Calculated properties

Formula	System	Theory	Remark	Result
bare Ru(0001) surface	reaction HfCpCl3 → Hf(C5H5)Cl2* + Cl* (HfCpCl3 = trichloro(cyclopentadienyl)hafnium) at a full inhibitor layer of aniline (bound by aniline → C6H6N* + ½ H2; 1.9 per nm²), less one molecule per cell,, 1.57 nm² supercell	r²SCAN+rVV10	not checked against measurements; an unconfirmed saddle	ETS relative to the separated reactants -2.73 eV; shift of the transition-state energy by the inhibitor, inhibited less uninhibited surface, each at its best site 0.15 eV
amorphous SiO₂ with 4.1 OH per 100 Å² of surface	reaction O-H* + Ru(cymene)(chd) → O-Ru(cymene)(chd·H)* (Ru(cymene)(chd) = (1,3-cyclohexadiene)(p-cymene)ruthenium) at a full inhibitor layer of bis(dimethylamino)dimethylsilane (bound by SiMe2(NMe2)2 + H* → SiC4H12N* + C2H7N; 2.1 per nm²), 1.45 nm² supercell	HSE06-D3(BJ)//r²SCAN+rVV10	not checked against measurements; an unconfirmed saddle; one patch of a glass that a learned potential made; the slab has a lower form	ETS relative to the separated reactants 0.97 eV; Ea from the adsorbed state 1.82 eV; shift of the transition-state energy by the inhibitor, inhibited less uninhibited surface, each at its best site 1.63 eV
amorphous Si₃N₄ with 4.3×10¹⁴ cm⁻² NH₂ and 4.3×10¹⁴ cm⁻² NH	reaction Ru(tmm)(CO)3 → Ru(tmm)(CO)2* + CO (Ru(tmm)(CO)3 = tricarbonyl(trimethylenemethane)ruthenium) at a full inhibitor layer of dichlorodimethylsilane (bound by SiMe2Cl2 + H* → SiC2H6Cl* + HCl; 2.6 per nm²), less one molecule per cell,, 1.16 nm² supercell	r²SCAN+rVV10	not checked against measurements; an unconfirmed saddle; its edge-sharing tetrahedra may be unusually reactive; one patch of a glass that a learned potential made; the slab has a lower form	ETS relative to the separated reactants 1.27 eV; Ea from the adsorbed state 1.87 eV; shift of the transition-state energy by the inhibitor, inhibited less uninhibited surface, each at its best site 0.35 eV
amorphous Al₂O₃ with 7.2 OH per 100 Å² of surface	reaction OH* + PhCOOH → C7H5O2* + H2O (PhCOOH = benzoic acid), 1.11 nm² supercell	rev-vdW-DF2//r²SCAN+rVV10	r2SCAN+rVV10 missed its lab check on barriers; a lower path may exist; an unconfirmed saddle; one patch of a glass that a learned potential made; the slab has a lower form	ETS relative to the separated reactants -1.02 eV
bare Cu(111)	reaction [C2H5O]* + Hf(NEtMe)4 → NEtMe* + [C2H5O]Hf(NEtMe)3 (Hf(NEtMe)4 = tetrakis(ethylmethylamido)hafnium) at a full inhibitor layer of ethanol (bound by EtOH → C2H5O* + ½ H2; 4.7 per nm²), 1.48 nm² cell	r²SCAN+rVV10	not checked against measurements; from a constrained structure, not a true saddle	ETS relative to the separated reactants 0.58 eV; Ea from the adsorbed state 1.31 eV
bare C54-TiSi2(001)	reaction Ru(chd)(CO)3 → Ru(chd)(CO)2* + CO* (with further changes of bonds; Ru(chd)(CO)3 = tricarbonyl(1,3-cyclohexadiene)ruthenium), 1.57 nm² cell	rev-vdW-DF2//r²SCAN+rVV10	r2SCAN+rVV10 missed its lab check on barriers; other bonds change too; the slab has a lower form	ETS relative to the separated reactants -2.25 eV
bare W(110) surface	reaction AlMe3 → C3H8Al* + H* (by C-H scission; AlMe3 = trimethylaluminium) at a full inhibitor layer of (dimethylamino)trimethylsilane (bound by SiMe3(NMe2) → SiC5H14N* + ½ H2; 2.0 per nm²), 1.48 nm² supercell	rev-vdW-DF2//r²SCAN+rVV10	not checked against measurements; other bonds change too; the top may be a constrained point on the way into the layer	ETS relative to the separated reactants -0.10 eV; shift of the transition-state energy by the inhibitor, inhibited less uninhibited surface, each at its best site 1.31 eV
amorphous WO3 with 4.1 OH per nm² (a model of tungsten's native oxide)	reaction MoCl5 → MoCl4* + Cl* at a full inhibitor layer of butanethiol (bound by BuSH + OH* → C4H9S* + H2O; 4.1 per nm²), less one molecule per cell,, 1.46 nm² cell	rev-vdW-DF2//r²SCAN+rVV10	not checked against measurements; from a constrained structure, not a true saddle; one patch of a glass that a learned potential made	ETS relative to the separated reactants 0.23 eV; Ea from the adsorbed state 1.44 eV; shift of the transition-state energy by the inhibitor, inhibited less uninhibited surface, each at its best site 0.78 eV
amorphous HfO2 with 6.7 OH per nm²	reaction [C5H7O2]* + HfI4 → I* + [C5H7O2]HfI3* at a full inhibitor layer of acetylacetone (enol) (bound by Hacac + OH* → C5H7O2* + H2O; 3.3 per nm²), less one molecule per cell,, 1.19 nm² cell	r²SCAN+rVV10	not checked against measurements; from a constrained structure, not a true saddle; one patch of a glass that a learned potential made; the constraint may raise the top	ETS relative to the separated reactants 0.71 eV; Ea from the adsorbed state 2.09 eV
amorphous SiBCN with 8% H (modelled as Si28B24N54C8H10)	reaction Si-N + H2 → Si-H + H-N of one molecule with one Si-N bond, at one 1.75 Å bond picked as typical, with the attacked Si bonded to 4 N, and the leaving N to 1 B and 2 Si at angles of 109° and 129° to the bond	r²SCAN+rVV10	barely checked against measurements; the glass is a bond-switching model; this glass's gap and easiest reactions may be those of defects; probably about 0.2 eV too low, to judge by coupled cluster on molecules; the attacked bond doesn't fully break	ΔE‡ (relative to the separated gas molecule and glass) 2.98 eV; Ea (from the molecule's lowest state next to the bond) 2.64 eV
bare TiN(100)	reaction [C5H4N]* + Ru(dmbd)(CO)3 → [C5H4N]Ru(dmbd)(CO)2* + CO (Ru(dmbd)(CO)3 = tricarbonyl(2,3-dimethylbutadiene)ruthenium) at a full inhibitor layer of pyridine (bound by pyridine → C5H4N* + ½ H2; 4.5 per nm²), less one molecule per cell,, 1.78 nm² cell	r²SCAN+rVV10	not checked against measurements; from a constrained structure, not a true saddle	ETS relative to the separated reactants 3.57 eV
bare Mo(110) surface	reaction MoO2Cl2 → MoOCl2* + O* at a full inhibitor layer of ethanol (bound by EtOH → C2H5O* + ½ H2; 5.9 per nm²), 1.54 nm² supercell	optB88-vdW//r²SCAN+rVV10	not checked against measurements; from a constrained structure, not a true saddle; the inhibitors move aside, over an unknown barrier; the top may be a constrained point on the way into the layer	ETS relative to the separated reactants -0.87 eV; shift of the transition-state energy by the inhibitor, inhibited less uninhibited surface, each at its best site 3.76 eV
AlN(0001) with 3/4 ML NH₂ and 1/4 ML NH₃ on the top-layer Al atoms	reaction N-H* + MoOCl4 → N-MoOCl3* + HCl, 1.00 nm² supercell	optB88-vdW//r²SCAN+rVV10	r2SCAN+rVV10 missed its lab check on barriers; other bonds change too; the polar slab has an unscreened field	ETS relative to the separated reactants -0.12 eV